Relaxed structures from a DFT study of CH3CHCHN(CH3)CH3 adsorbed on Al-terminated Ni2Al3(10-11)

They can include metastable forms and reference structures, such as a clean host or a free molecule. Learned potentials proposed many of the starting structures, and made any amorphous part.

A slab (Al60C5H11NNi30), relaxed in rev-vdW-DF2 with the first 50 atoms held:
107
Lattice="11.7163 0 0 -5.5533 10.3166 0 0 0 25" pbc="T T F"
Al 5.361 1.13 6
Al 1.908 3.193 6
Al -1.546 5.256 6
Al 6.716 7.32 6
Al 3.262 9.383 6
Al 2.685 0.572 6.107
Al 8.154 1.882 6.054
Al -0.769 2.635 6.107
Al 4.7 3.946 6.054
Al 7.493 4.698 6.107
Al 1.246 6.009 6.054
Al 4.039 6.762 6.107
Al -2.208 8.072 6.054
Al 0.585 8.825 6.107
Al 6.055 10.136 6.054
Ni 9.837 0.777 7.418
Ni 6.383 2.841 7.418
Ni 2.929 4.904 7.418
Ni -0.524 6.967 7.418
Ni -3.978 9.031 7.418
Ni 7.162 0.221 7.528
Ni 3.708 2.284 7.528
Ni 0.254 4.348 7.528
Ni -3.2 6.411 7.528
Ni 5.063 8.474 7.528
Al 2.598 0.427 8.839
Al -0.856 2.49 8.839
Al 7.407 4.553 8.839
Al 3.953 6.617 8.839
Al 0.499 8.68 8.839
Al 5.391 1.179 8.892
Al 8.184 1.932 8.946
Al 1.937 3.243 8.892
Al 4.73 3.995 8.946
Al -1.517 5.306 8.892
Al 1.276 6.059 8.946
Al 6.746 7.369 8.892
Al -2.178 8.122 8.946
Al 3.292 9.433 8.892
Al 6.085 10.185 8.946
Ni 7.074 0.074 10.257
Ni 3.62 2.138 10.257
Ni 0.166 4.201 10.257
Ni -3.287 6.264 10.257
Ni 4.975 8.328 10.257
Ni 0.945 1.582 10.366
Ni 9.207 3.645 10.366
Ni 5.753 5.708 10.366
Ni 2.299 7.771 10.366
Ni -1.155 9.835 10.366
Al 8.123 1.79 11.65
Al 4.632 3.877 11.642
Al 1.187 5.952 11.639
Al 6.036 10.061 11.634
Al 5.431 1.253 11.678
Al -0.831 2.498 11.713
Al 7.435 4.601 11.721
Al -1.479 5.344 11.747
Al 3.947 6.642 11.715
Al 6.762 7.423 11.745
Al -2.269 7.967 11.693
Al 2.62 0.474 11.755
Al 1.942 3.294 11.781
Al 0.541 8.738 11.783
Al 3.344 9.467 11.765
Ni -1.262 9.655 13.148
Ni 6.443 2.936 13.205
Ni 9.099 3.462 13.197
Ni 5.637 5.522 13.185
Ni -0.511 7.056 13.248
Ni 9.897 0.873 13.265
Ni 0.852 1.353 13.297
Ni 2.981 4.992 13.274
Ni 2.151 7.579 13.284
Ni -3.907 9.091 13.26
Al 5.39 1.104 14.286
Al 5.824 9.729 14.339
Al 8.002 1.655 14.447
Al -0.685 2.783 14.436
Al 4.569 3.676 14.425
Al -1.663 5.316 14.419
Al 1.007 5.641 14.366
Al 4.122 6.901 14.438
Al 6.809 7.235 14.412
Al 1.986 3.107 14.478
Al 7.485 4.692 14.509
Al 3.138 9.423 14.453
Al 2.747 0.477 14.641
Al -2.288 7.948 14.69
Al 0.479 8.767 14.709
C -1.831 8.755 16.542
C -0.287 8.746 16.617
N -2.535 10.127 16.621
H -4.386 9.095 16.718
H 4.68 1.093 17.024
H -0.212 6.579 16.952
H 0.11 9.631 17.144
H 1.09 0.512 17.188
C -3.865 9.906 17.244
H 1.268 7.439 17.444
C 0.168 7.513 17.406
H -2.229 8.182 17.404
C 3.724 0.8 17.474
H 3.1 1.702 17.555
H -3.738 9.614 18.301
H -0.207 7.53 18.447
H 3.903 0.376 18.477

A slab (Al60C5H11NNi30), relaxed in rev-vdW-DF2 with the first 50 atoms held:
107
Lattice="11.7163 0 0 -5.5533 10.3166 0 0 0 25" pbc="T T F"
Al 5.361 1.13 6
Al 1.908 3.193 6
Al -1.546 5.256 6
Al 6.716 7.32 6
Al 3.262 9.383 6
Al 2.685 0.572 6.107
Al 8.154 1.882 6.054
Al -0.769 2.635 6.107
Al 4.7 3.946 6.054
Al 7.493 4.698 6.107
Al 1.246 6.009 6.054
Al 4.039 6.762 6.107
Al -2.208 8.072 6.054
Al 0.585 8.825 6.107
Al 6.055 10.136 6.054
Ni 9.837 0.777 7.418
Ni 6.383 2.841 7.418
Ni 2.929 4.904 7.418
Ni -0.524 6.967 7.418
Ni -3.978 9.031 7.418
Ni 7.162 0.221 7.528
Ni 3.708 2.284 7.528
Ni 0.254 4.348 7.528
Ni -3.2 6.411 7.528
Ni 5.063 8.474 7.528
Al 2.598 0.427 8.839
Al -0.856 2.49 8.839
Al 7.407 4.553 8.839
Al 3.953 6.617 8.839
Al 0.499 8.68 8.839
Al 5.391 1.179 8.892
Al 8.184 1.932 8.946
Al 1.937 3.243 8.892
Al 4.73 3.995 8.946
Al -1.517 5.306 8.892
Al 1.276 6.059 8.946
Al 6.746 7.369 8.892
Al -2.178 8.122 8.946
Al 3.292 9.433 8.892
Al 6.085 10.185 8.946
Ni 7.074 0.074 10.257
Ni 3.62 2.138 10.257
Ni 0.166 4.201 10.257
Ni -3.287 6.264 10.257
Ni 4.975 8.328 10.257
Ni 0.945 1.582 10.366
Ni 9.207 3.645 10.366
Ni 5.753 5.708 10.366
Ni 2.299 7.771 10.366
Ni -1.155 9.835 10.366
Al 8.115 1.788 11.639
Al 4.638 3.862 11.63
Al 1.206 5.927 11.639
Al -2.245 7.99 11.635
Al 2.61 0.458 11.717
Al -0.854 2.489 11.7
Al 7.415 4.587 11.709
Al 6.809 7.432 11.684
Al 0.519 8.703 11.714
Al 5.987 10.053 11.676
Al 5.418 1.22 11.762
Al 1.952 3.276 11.776
Al -1.491 5.342 11.768
Al 3.987 6.67 11.765
Al 3.308 9.468 11.824
Ni 0.826 1.383 13.236
Ni 6.433 2.916 13.238
Ni 9.086 3.493 13.161
Ni 5.621 5.496 13.182
Ni 2.208 7.587 13.224
Ni -3.931 9.145 13.25
Ni -1.253 9.657 13.177
Ni 9.902 0.842 13.295
Ni 2.968 4.976 13.261
Ni -0.497 7.045 13.253
Al 6.661 7.324 14.289
Al 8.02 1.664 14.396
Al -0.747 2.735 14.42
Al 4.541 3.65 14.404
Al 1.059 5.726 14.397
Al -2.396 7.818 14.401
Al 2.74 0.624 14.485
Al 5.392 1.086 14.464
Al 1.9 3.166 14.475
Al 7.496 4.767 14.469
Al -1.607 5.26 14.479
Al 0.597 8.843 14.461
Al 4.038 6.711 14.622
Al 3.189 9.409 14.627
Al 5.908 9.88 14.582
C 4.022 8.93 16.486
C 4.026 7.387 16.555
N 5.38 9.657 16.595
H 9.885 1.179 16.692
H 1.852 7.278 16.829
H 6.693 8.013 16.956
H 4.905 6.988 17.091
C 10.681 0.654 17.238
H -0.119 1.262 17.218
C 2.78 6.921 17.316
H 3.422 9.323 17.333
H 2.724 5.822 17.371
C 6.388 8.958 17.426
H -4.437 9.598 17.511
H 10.354 0.505 18.282
H 2.759 7.315 18.35
H 5.983 8.751 18.431

A slab (Al60C5H11NNi30), relaxed in rev-vdW-DF2 with the first 50 atoms held:
107
Lattice="11.7163 0 0 -5.5533 10.3166 0 0 0 25" pbc="T T F"
Al 5.361 1.13 6
Al 1.908 3.193 6
Al -1.546 5.256 6
Al 6.716 7.32 6
Al 3.262 9.383 6
Al 2.685 0.572 6.107
Al 8.154 1.882 6.054
Al -0.769 2.635 6.107
Al 4.7 3.946 6.054
Al 7.493 4.698 6.107
Al 1.246 6.009 6.054
Al 4.039 6.762 6.107
Al -2.208 8.072 6.054
Al 0.585 8.825 6.107
Al 6.055 10.136 6.054
Ni 9.837 0.777 7.418
Ni 6.383 2.841 7.418
Ni 2.929 4.904 7.418
Ni -0.524 6.967 7.418
Ni -3.978 9.031 7.418
Ni 7.162 0.221 7.528
Ni 3.708 2.284 7.528
Ni 0.254 4.348 7.528
Ni -3.2 6.411 7.528
Ni 5.063 8.474 7.528
Al 2.598 0.427 8.839
Al -0.856 2.49 8.839
Al 7.407 4.553 8.839
Al 3.953 6.617 8.839
Al 0.499 8.68 8.839
Al 5.391 1.179 8.892
Al 8.184 1.932 8.946
Al 1.937 3.243 8.892
Al 4.73 3.995 8.946
Al -1.517 5.306 8.892
Al 1.276 6.059 8.946
Al 6.746 7.369 8.892
Al -2.178 8.122 8.946
Al 3.292 9.433 8.892
Al 6.085 10.185 8.946
Ni 7.074 0.074 10.257
Ni 3.62 2.138 10.257
Ni 0.166 4.201 10.257
Ni -3.287 6.264 10.257
Ni 4.975 8.328 10.257
Ni 0.945 1.582 10.366
Ni 9.207 3.645 10.366
Ni 5.753 5.708 10.366
Ni 2.299 7.771 10.366
Ni -1.155 9.835 10.366
Al 4.673 3.864 11.643
Al 1.19 5.919 11.644
Al -2.263 8.004 11.639
Al 2.592 0.432 11.7
Al 8.099 1.781 11.712
Al 1.984 3.283 11.743
Al 7.418 4.56 11.71
Al 3.976 6.647 11.711
Al 0.518 8.721 11.722
Al 3.333 9.496 11.688
Al 5.991 10.048 11.695
Al 5.408 1.231 11.773
Al -0.826 2.536 11.751
Al -1.506 5.359 11.753
Al 6.778 7.414 11.781
Ni 9.88 0.87 13.197
Ni 0.832 1.416 13.219
Ni 9.122 3.466 13.198
Ni 3 4.99 13.246
Ni 5.637 5.534 13.211
Ni 2.181 7.58 13.157
Ni -1.256 9.642 13.206
Ni 6.497 2.908 13.327
Ni -0.486 7.059 13.252
Ni -3.976 9.169 13.341
Al 3.22 9.405 14.305
Al 2.809 0.731 14.393
Al 1.863 3.228 14.41
Al 4.534 3.601 14.389
Al 7.568 4.85 14.425
Al -1.499 5.212 14.428
Al 1.108 5.776 14.439
Al -2.429 7.754 14.386
Al 5.507 1.05 14.459
Al 4.032 6.83 14.475
Al 6.593 7.402 14.477
Al 0.62 8.826 14.502
Al 8.174 1.752 14.75
Al -0.767 2.611 14.66
Al 5.864 10.074 14.661
C 10.5 1.861 16.547
N 11.141 0.451 16.625
C 8.967 2.032 16.614
H 8.898 3.142 16.628
H 1.332 1.378 16.755
H 3.842 9.61 16.993
H -4.257 9.967 17.239
C 0.75 0.606 17.276
H -0.752 2.418 17.385
C 4.824 9.796 17.446
H 5.374 8.844 17.477
H 7.892 0.512 17.829
C 8.177 1.574 17.85
H 7.234 2.143 17.907
H 0.619 0.913 18.328
H 4.689 10.184 18.469
H 8.728 1.757 18.792
